First-principles data

Within r2SCAN, an O atom (bonded to 2 Ga and 1 Zn; 2.90 Å from the defect) at an O vacancy (charge +2; the missing O was bonded to 2 Ga and 1 Zn; nearest metals Zn at 2.0 Å, Ga at 2.2 Å, Ga at 2.9 Å, Zn at 3.3 Å and Ga at 3.5 Å) in a-GaZnO (Ga:Zn = 1:1) (remark: such values missed their lab check; a learned potential made the glass) is found to have a ¹⁷O C_Q of 5.15 MHz and a quadrupole asymmetry parameter η of 0.37.
Within PBEsol, a single W adatom on Rh(110) (remark: the same calculation in r2SCAN+rVV10 missed its lab check on metal adatoms; one such structure, met by chance) is found to have an E_ads (free-atom reference) after it has entered or rearranged the surface of -9.203 eV.
Within r2SCAN molecular dynamics, one impact of a neutral 25 eV Ar atom on rearranged form of bare β-Si3N4(0001) (incident along the normal, aimed at a point 0.1 Å from the highest Si atom, on a line that passes 0.10 Å from Si 0.6 Å below the top and 1.66 Å from N at the top, slab at 0 K) (remark: not checked against measurements; one trajectory, not a mean) is found to have an outgoing kinetic energy of the scattered argon projectile of 2.31 eV, a retained energy fraction of reflected Ar of 9.2 %, an Ar reflection angle (from the surface normal) of 17 degrees and a scattering angle θ of reflected argon (from the direction of incidence) of 163 degrees.
the reaction Ir(EtCp)(cod)* + O* → Ir(EtCp)* + cyclo[CH(O)CH2CH2CHCHCH2CH2CH]* on Ir(100) (cod: 1,5-cyclooctadiene) was studied in optB88-vdW//rev-vdW-DF2 (remark: the same calculation in rev-vdW-DF2 missed its lab check; the path may rise further; only an estimate, as no saddle converged), where its E_a relative to separately adsorbed reactants equals 0.64 eV.
SiClF3* scission to SiClF2* + F* on Si-terminated ZrSi2 (021) (axis convention c < a < b) was studied in optB88-vdW//rev-vdW-DF2 (remark: not checked against measurements), where its reaction energy at infinite separation of the adsorbed species equals -0.84 eV.
Ge on Si's site next to S on O's site in α-quartz SiO2 (P3221) (in its lowest form at each charge) was studied in r2SCAN (remark: not checked against measurements), where its (0/1+) defect level above the top of the valence band equals 0.60 eV, its ∂(ε(+1/0) − E_VBM)/∂P equals 62 meV/GPa and its d(E_C − E_T)/dp, +1/0 level equals 31 meV/GPa.
An N atom (in C4H13HfN2O; bonded to 2 C and Hf, and to Ga of the surface) of the adsorbed product of the step O-Hf(NMe2)3* + H2O → O-Hf(NMe2)2(OH)* + HNMe2 (earlier: Hf(NMe2)4 binds at O-H and loses NMe2 as HNMe2) on amorphous InGaZnO4 with 6.9 OH per nm² (coverage 0.86 per nm²) was studied in HSE06 ΔSCF on r2SCAN+rVV10 geometries (remark: its lab check passed, but had no case like this; one small patch, and a learned potential made the glass; the surface is metastable, as it has a lower form; the product may have lower forms), where its N 1s core ionization energy (relative to the vacuum level of the surface with no adsorbate, calibrated using one experimental peak) equals 403.76 eV.
Within r2SCAN ΔSCF, Ti on Hf's site next to Y on Zr's site in HfZrO4 (Pc) (polar orthorhombic phase, Hf and Zr in alternate (001) planes, charge -1, atom: O with 1 Ti at 1.87 Å, 1 Zr at 2.14 Å and 1 Y at 2.18 Å, 1.9 Å from the defect) (remark: such values missed their lab check) is found to have an O 1s core-level shift relative to the same site in the perfect crystal of -0.29 eV, an O 1s XPS chemical shift vs. the mean of all oxygen sites in the defect-free crystal of -0.51 eV, an O 1s initial-state CLS vs. the equivalent site in defect-free bulk of -0.11 eV and a ΔE_B(O 1s) due to final-state effects (vs. the same site in the pristine host) of -0.18 eV.
*SiClCH3 → *SiCH3 + *Cl on the Co/Si-terminated CoSi2(110) facet was studied in optB88-vdW//rev-vdW-DF2 (remark: not checked against measurements), where its reaction energy at infinite separation of the adsorbed species equals -0.22 eV.
Within r2SCAN, rutile GeO2 (P42/mnm) with W on 4.17% of the Ge sites (1.5×10²¹ cm⁻³) (periodic array of neutral dopants, at the undoped r2SCAN lattice, site symmetry mmm, no spin-orbit coupling) (remark: the same calculation in HSE06 missed its lab check; another form is close in energy, and other methods may prefer it; the band is ill-defined, so it's taken as rigid; dopant states pin the Fermi level, so the carrier count is an estimate) is found to have a Fermi level with the valence band maximum set to zero of 2.858 eV and an absorption-edge blueshift of 0.426 eV.
an As dangling bond (backed by two Ga and one Al) with Se in place of the As near the interface of Al2O3 on As-terminated GaAs(001) (1.0 Å into GaAs from its As-terminated (001) underside, which forms interface 2 with Al2O3) was studied in HSE06 (remark: one site in one model; shallow levels aren't counted), where its charge state with the lowest formation energy at every Fermi level in the GaAs gap equals 0.00 e.
Within r2SCAN+rVV10, one S atom on free-standing monolayer h-BN with a 21.8° tilt grain boundary of pentagons and heptagons containing B–B bonds (from-above landing site, relaxed defect with distinguishable upper and lower sides) (remark: bonds of the sheet break open) is found to have an out-of-plane height above the sheet mid-plane of 1.94 Å, a Bader charge on S of -1.23 e, a magnetic moment of S inside the projector-augmented-wave sphere of 0.00 μB, a shortest distance between the guest S and the B atoms of the sheet of 1.84 Å, a maximum atomic displacement Δr_max within the membrane of 0.60 Å and a total m_spin of 0.00 μB.
A Si atom (in H8NSi3; bonded to 3 H and N; Si-N 1.78 Å) of reacted trisilylamine (split into H8NSi3 (on Ga and O) and H (on Ga)) on bare (010) β-Ga2O3 (areal coverage of 0.73 per square nanometer) was studied in HSE06 ΔSCF on r2SCAN+rVV10 geometries (remark: its lab check passed, but had no case like this; the surface is metastable, as it has a lower form; other products may be lower), where its Si 2p3/2 core ionization energy (relative to the vacuum level of the surface with no adsorbate, calibrated using one experimental peak) equals 108.01 eV.
The band of the symmetric Ru-Al stretch of Al bonded to three Ru (one mode per cell) at the reacting site after the step AlMe2* → AlMe* + Me* (earlier: AlMe3 monomer dissociates at its bond to Me) on clean Ru(0001) (computational cell 1.0 nm² in area) was studied in rev-vdW-DF2 (remark: not checked against measurements; one Me had left the Al atom beforehand, which the equation doesn't show; the product may have lower forms), where its infrared intensity I_⊥ (per cell, field perpendicular to the surface plane) equals 0.1 km/mol.
A F dopant on a Te site in BiSbTe3 (P2/m, No. 10) (ordered alloy, 1e site, 2Sb+4Bi neighbours, mean bond 3.23 Å, μ_i set to the pure elemental phases) was studied in rev-vdW-DF2 with HSE06 band edges (remark: an unsure finite-size correction; not checked against measurements), where its ΔH_f (E_F = E_VBM + E_g/2) equals -1.91 eV and its energetically most favorable charge state, Fermi level halfway between VBM and CBM equals 1 e.
Within RPBE at r2SCAN's lattice, C on N's site next to O on N's site in wurtzite AlN (P63mc) (charge 0, Cs symmetry) is found to have a mean separation of the defect's carbon atom from 4 neighbouring aluminum atoms of 1.893 Å and a mean separation of the defect's oxygen atom from 3 neighbouring aluminum atoms of 1.943 Å.
The ligand transfer F* + BCl3 → Cl* + BFCl2, which hands Cl to a top Al atom (originally bonded to 5 F; already with 2 Cl in place of as many F) on five-coordinate site of α-AlF3(01-12) (periodic surface cell, 1.92 nm² in area) was studied in r2SCAN+rVV10 (remark: not checked against measurements; other bonds change too; the ligand ends on another atom), where its reaction energy at infinite separation of both reactants and products equals -0.35 eV.
Within rev-vdW-DF2, the reaction SiH3CH3* → CH3* + SiH3* on Si-terminated tetragonal MoSi2(112) precovered with 6.5 CH3 per nm² (1.24 nm² cell) (remark: this method missed its lab check on clean surfaces' barriers; the layer has a lower arrangement that the search missed; the barrier may be far too high, as the path may not begin at the reactant's lowest pose; the surface itself rearranges; counts from the reactant's rearranged layer; the top may be too high, as its layer is in a higher form than the reactant's; may include a further rebuilding of the surface) is found to have an apparent activation energy relative to the gas-phase reactant of 2.67 eV and a transition-state destabilization relative to the clean surface, both energies referenced to the gas (positive = less stable) of 1.74 eV.
The reaction O-H* + Sn(OMe)4 → O-Sn(OMe)3* + MeOH (first ligand exchange) on hydroxylated α-Al2O3(0001) surface bearing 15.3 bridging OH per nm² (simulation box cross-sectional area: 1.37 nm2) was studied in rev-vdW-DF2//r2SCAN+rVV10 (remark: not checked against measurements), where its energy change on reactant adsorption (adsorbed minus separated) equals -1.88 eV, its energy of reaction ΔE_r (reactants and products both separated) equals -1.08 eV, its net energy change from isolated reactants to isolated products at the most favorable site examined equals -1.69 eV, its energy of the adsorbed products relative to the separated reactants, prior to desorption equals -1.86 eV and its desorption energy of the gas-phase product equals 0.78 eV.
Within binary-encounter-Bethe (BEB) theory on Hartree-Fock orbitals with an ωB97M-V threshold, gaseous GaBr3(NCMe) (name: (acetonitrile)tribromogallium) (remark: this method missed its lab check) is found to have a peak electron-impact total ionization cross section (TICS) of 20.3 Å².
Within HSE06-D3(BJ)//r2SCAN+rVV10 with a ωB97M-V cluster correction, the etch step Cl(g) → Cl (on the site's own Si), with the surface's Ge-Si parted (the first reaction of Cl• near the Si-Si back bond of (*Ge)(*Si)SiCl2; once the site has reacted with 1 Cl2; Ge in place of one of the site's Si neighbours) on (100) silicon with a 2×1 dimer reconstruction and every dimer atom singly Cl-terminated (simulation box with 1.18 nm² in-plane area) (remark: r2SCAN+rVV10 missed its lab check on barriers; another bond may react more easily; includes the strain of a crowded layer; its electronic state is in doubt; semilocal DFT tends to lower or remove radicals' barriers) is found to have an energy barrier from the adsorbed reactants to the transition state of 0.07 eV and a reverse barrier of 2.62 eV.
Within r2SCAN on HSE06 geometries, a C–S defect pair (C_Si–S_C) in 4H-carborundum (P6_3mc, No. 186) (4H polytype, charge +1, spin 1/2, on the hexagonal site of C and the quasi-cubic site of Si, about Cs symmetry, nucleus: Si with 4 C at 1.87 to 1.89 Å, 2.61 Å from the atom with the most spin, mean of 2 alike) (remark: the isotropic part lacks core polarization) is found to have an isotropic ²⁹Si hyperfine parameter A_iso of -56.0 MHz and an anisotropic HF interaction constant b for ²⁹Si (defined by A∥ = a + 2b) of -2.90 MHz.
Within RPBE, Si dangling bond with mixed Ge/O/Si backbonding near the interface of a HfO2/SiO2 stack on Si0.75Ge0.25(001) pseudomorphic to Si (0.6 Å into the Si0.75Ge0.25 from interface 1, the upper (001) face of Si0.75Ge0.25 against SiO2, total charge 0, reaction: Si• + H2O → Si-OH + H) (remark: one path at one site in one model; the released atom ends up bonded, not free; an end point may not be fully relaxed; not checked against measurements) is found to have an energy at the top of the minimum-energy path relative to the unreacted neutral dangling bond and isolated H2O of 0.89 eV.
free-standing wz-ZnO(0001) (bulk space group P6_3mc, thickness of 6 cation layers) ((2×2) surface cell, OH⁻ on the positive face and H⁺ on the negative face, 1 of each added per 36 Å²) was studied in LDA on r2SCAN+rVV10 geometries (remark: not checked against measurements; unsure, as the film's gap is nearly or fully closed in r2SCAN+rVV10; includes the effect of the field from its faces' net charge; the bare film is only metastable), where its reaction energy relative to the bare film per pair of charges added to the surfaces, with uptake of H2O (negative if favorable) equals -3.202 eV.